1. (10-13) grain boundary in Ru with S substituted at the large-volume site: r²SCAN per-defect segregation energy -0.841 eV, GB energy 0.189 J/m2, excess volume 0.832 angstrom, grain boundary specific resistivity 0.5941 fΩ m²
2. Σ13(510) Cu GB (variant 2) with V_Cu at the loose site plus V_Cu at the tight site: PET-MAD (a learned potential) per-defect segregation energy -1.07 eV, GB energy 1.15 J/m2, excess volume 0.218 angstrom
3. Σ11(113) boundary of iridium with Cl solute in interstice 2: PET-MAD (a learned potential) per-defect segregation energy -1.58 eV, excess volume 1.35 angstrom
4. O-doped Cu Σ13(134) GB (O_Cu at the open site + vacancy at the tight site): r²SCAN per-defect segregation energy -0.828 eV, GB energy 0.723 J/m2, excess volume 0.737 angstrom, grain boundary specific resistivity 0.7587 fΩ m²
5. Σ3 (110) twist boundary in molybdenum with interstitial carbon at position 1 and interstitial sulfur at position 3: PET-MAD (a learned potential) per-defect segregation energy -0.897 eV, excess volume 0.708 angstrom
6. a Σ5(310) grain boundary in Mo with C in hole 1 and C in hole 3: PET-MAD (a learned potential) per-defect segregation energy -1.22 eV, GB energy -0.849 J/m2, excess volume 0.715 angstrom
7. Mo Σ5(310) grain boundary with substitutional P at the tight site: r²SCAN per-defect segregation energy -2.40 eV, excess volume 0.767 angstrom, grain boundary specific resistivity 1.185 fΩ m²
8. Σ19(116) grain boundary in Cu, second form, with C in hole 3 and C for its roomy atom: PET-MAD (a learned potential) per-defect segregation energy -1.21 eV, GB energy -0.159 J/m2, excess volume 0.588 angstrom
9. Σ19(331) GB of Co decorated with F in interstice 1: r2SCAN per-defect segregation energy -2.36 eV, GB energy -1.45 J/m2
10. Cu Σ11(113) GB + B_i (site 1) + H_i (site 2): r²SCAN per-defect segregation energy -0.461 eV, GB energy -1.04 J/m2, excess volume 0.701 angstrom, grain boundary specific resistivity 0.9039 fΩ m²
11. Σ11(113) boundary of copper with S solute in interstice 1: PET-MAD (a learned potential) per-defect segregation energy 0.145 eV, GB energy 0.563 J/m2, excess volume 1.61 angstrom
12. a (11-24) grain boundary in Ru with O in hole 1: PET-MAD (a learned potential) per-defect segregation energy -0.97 eV, excess volume 0.418 angstrom
13. Σ5(310) GB in Co with interstitial C at site 1: r2SCAN (relaxing) per-defect segregation energy -0.89 eV, GB energy 0.7 J/m2, excess volume 0.260 angstrom, grain boundary specific resistivity 0.8735 fΩ m²
14. Rh Σ7(123) GB + H_i (site 1) + S_i (site 3) + H_Rh (loose site) + P_Rh (tight site): r²SCAN per-defect segregation energy -0.93 eV, GB energy -0.833 J/m2, excess volume 1.41 angstrom, grain boundary specific resistivity 0.8098 fΩ m²
15. a Σ5(210) grain boundary in Cu with O in hole 1 and C in hole 2 and O in hole 3, in a 2-fold cell: PET-MAD (a learned potential) per-defect segregation energy -0.69 eV, GB energy -0.189 J/m2, excess volume 1.25 angstrom
16. a Σ11(113) grain boundary in Ir with H in hole 1 and H in hole 2 and Si for its roomy atom and Si for its tight atom, in a 2-fold cell: r²SCAN per-defect segregation energy -0.465 eV, GB energy -0.616 J/m2, excess volume 1.54 angstrom